Calculated properties

bare Ru(0001), reaction C6H18NSi2* + H2 → SiMe3(NHSiMe3) + H* at a full inhibitor layer of hexamethyldisilazane (bound by SiMe3(NHSiMe3) → Si2C6H18N* + ½ H2; 1.9 per nm²), 1.57 nm² cell by RPBE//r2SCAN+rVV10 (remark: r2SCAN+rVV10 missed its lab check on layers' densities and losses; a barrierless path may exist; a higher saddle may lie on the way) → transition-state energy (relative to the separated reactants) 0.32 eV, largest barrier from a minimum on the path itself 1.02 eV
methyl-terminated amorphous SiO₂ with residual OH (2.8 Si-CH₃ and 1.4 OH per nm²), a model of SiOCH, reaction O-[C3H9Si]* + Mn(iPr-amd)2 → O-Mn(iPr-amd)* + [C3H9Si]iPr-amd (Mn(iPr-amd)2 = bis(N,N'-diisopropylacetamidinato)manganese) at a full inhibitor layer of (dimethylamino)trimethylsilane (bound by SiMe3(NMe2) + H* → SiC3H9* + C2H7N; 0.7 per nm²), 1.45 nm² periodic slab, gas held at 10 Pa by transition-state theory on r2SCAN+rVV10 (remark: not checked against measurements; one patch of a glass that a learned potential made; the slab may have a lower form; with estimated vibrations) → log10 of the net rate per site in s⁻¹, ignoring competing reactions (150 °C) -21.6, log10 of the net rate per site in s⁻¹, ignoring competing reactions (250 °C) -18.8, log10 of the net rate per site in s⁻¹, ignoring competing reactions (350 °C) -16.8
clean (100)-oriented TiN surface, reaction Mo(CO)6 → Mo(CO)5* + CO* at a full inhibitor layer of butanal (bound by butanal → C4H7O* + ½ H2; 5.6 per nm²), slab cell with a surface area of 1.78 nm² by rev-vdW-DF2//r2SCAN+rVV10 (remark: not checked against measurements) → reaction energy (from the separated reactants to the adsorbed products) 1.76 eV
amorphous HfO₂ with 6.7 OH/nm², tetrakis(dimethylamido)hafnium adsorbed on a full inhibitor layer of dichlorodimethylsilane (bound by SiMe2Cl2 + H* → SiC2H6Cl* + HCl; 3.3 per nm²), less one molecule per cell,, 1.19 nm² periodic slab, gas held at 10 Pa by transition-state theory on ωB97M-V//r2SCAN+rVV10 (remark: not checked against measurements; one patch of a glass that a learned potential made; with estimated vibrations) → log10 of the equilibrium fractional coverage by the intact molecule, ignoring reactions (250 °C) -7.6
clean (110) surface of tungsten, reaction C2F3O* + H2 → C2HF3O + H* at a full inhibitor layer of CF3COOH (bound by CF3COOH → C2OF3* + O* + ½ H2; 3.4 per nm²), 1.48 nm² periodic slab, gas held at 10 Pa by transition-state theory on optB88-vdW//r2SCAN+rVV10 (remark: r2SCAN+rVV10 missed its lab check on layers' densities and losses; the loss may only thin the layer) → log10 of the net rate per site in s⁻¹, ignoring competing reactions (150 °C) -13.1, log10 of the net rate per site in s⁻¹, ignoring competing reactions (250 °C) -8.4, log10 of the net rate per site in s⁻¹, ignoring competing reactions (350 °C) -5.8, log10 of the net rate per site in s⁻¹, ignoring competing reactions (450 °C) -3.9